HfZrO₄ (hafnium zirconate) [Pc, #7], Mg incorporated on the Hf sublattice neighboring Ti incorporated on the Hf sublattice, polar orthorhombic phase, Hf and Zr in alternate (001) planes, charge -1, spin 1/2, about C1 symmetry, nucleus: O with 1 Ti at 1.78 Å, 1 Zr at 2.22 Å and 1 Mg at 2.34 Å, 2.71 Å from the atom with the most spin / r²SCAN on HSE06 geometries (remark: this charge is never the stable one; in a test radical the isotropic part was over 25% off the all-electron value) / isotropic part of the ¹⁷O hyperfine tensor: -7.39 MHz / ¹⁷O anisotropic HFCC A_aniso (A∥ = A_iso + 2A_aniso): -6.54 MHz
otherwise clean Si(001)-(2×1) with all first-layer atoms being Ge, reaction SiH2CH3* → SiH(CH3)* + H* (decomposition of an adsorbed fragment; the group's H moves to a surface Ge atom that is three or more bonds from its site, and its Si atom bonds to a surface Ge atom that is two bonds from its site) at the two atoms of one dimer (Ge-SiH2CH3 and Ge-H), 2.36 nm² surface cell / RPBE//r²SCAN+rVV10 (remark: not checked against measurements; the reference surface relaxed to a lower form) / reaction energy into the product at the optimal site identified: -0.13 eV
the reaction AlH(CH3)2* → Al(CH3)2* + H* on Al-terminated Al3Ti(110) precovered with 8.6 Br per nm², 1.4 nm² cell / harmonic transition-state theory on r²SCAN+rVV10//rev-vdW-DF2 (remark: the same calculation in rev-vdW-DF2 missed its lab check on clean surfaces' barriers; the surface itself rearranges; the layer rearranges into a lower form than its reference; an adsorbed state may be short-lived; the layer has a lower arrangement that the search missed; counts from the reactant's rearranged layer; may include a further rebuilding of the surface; a lower path, on which other bonds change too, may exist) / log10(k_1/s⁻¹), forward step, T = 200 °C: 8.3 / log10(k_1/s⁻¹), forward step, T = 300 °C: 9.1 / log10(k_1/s⁻¹), forward step, T = 400 °C: 9.6
amorphous In-Zn mixed oxide with a molar In-to-Zn ratio of 1:2, In atom (bonded to 6 O at 2.08 to 2.31 Å), melt-quench model no. 5, without defects / LAK on r²SCAN geometries (remark: such values missed their lab check, which had only other elements; a learned potential made the glass) / ¹¹⁵In NQCC (C_Q): 196 MHz
CO-precovered (3.6 nm⁻²), Si-terminated CoSi₂(111) with adsorbed SiH₂I₂, surface cell area 1.12 nm² / RPBE//rev-vdW-DF2 (remark: the same calculation in rev-vdW-DF2 missed its lab check on clean surfaces) / adsorption energy E_ads (negative = bound): 0.34 eV / shift in adsorption energy vs. the clean surface (positive if weaker): 0.10 eV
W–N bond scission in WO₂(OH)-NHWO₂OH (oxidized W nitride surface cluster) by aqueous H₂O₂ with retention of the O–O bond, 1 M etchant, 3 more waters treated explicitly, bond from the metal to the incoming group forms first / PBE0-D3(BJ)/SMD//B3LYP-D4 (remark: this method missed its lab check; the metal has fewer neighbors than in many solids, so may react far more easily than its film; the metal may hold too few waters; ωB97M-V's barriers on metals are below measured ones; forms with a further bridge, which can be much lower, were left out) / activation free energy at 25 °C (largest rise from the reactants or any earlier minimum, on or off the pathway): 25.7 kJ/mol / log10 of the reaction rate per bond in 1/s from the Eyring equation at 25 °C with 1 M etchant: 8.3
Br-for-NH₂ exchanged GaN(10-10) at 6.1 per nm², with one NH₂ on each top Ga and one H on each top N before the exchange, reaction NH2(surface) + 1/2 Br2(g) → Br(surface) + 1/2 N2(g) + H2(g), 0.99 nm² surface cell / r²SCAN+rVV10 (remark: not checked against measurements) / coverage-averaged reaction energy, 0 → this coverage: -0.41 eV
amorphous In-Zn mixed oxide with a molar In-to-Zn ratio of 5:1, 102 O atoms, melt-quench model no. 7, without defects / DFT-r2SCAN (remark: not checked against measurements; a learned potential made the glass) / atom-to-atom spread (1σ) of the initial-state O 1s shift: 0.30 eV / lowest O 1s core-electron binding energy (CEBE) shift from the site average in the initial-state picture: -0.85 eV / most positive initial-state O 1s chemical shift from the average binding energy of these oxygen atoms: 0.73 eV